Computed values

ordered MoS0.75Se0.5Te0.75 [Pm] (ε_biax = +3% in the (001) plane) was studied in PBE+D3(BJ) (remark: doubtful), where its CBM effective mass equals 0.61 m₀.

ScAu2FeO4 [C2/m] was studied in DFT (PBEsol), where its magnetic moment per atom equals 0.00 μ_B/atom.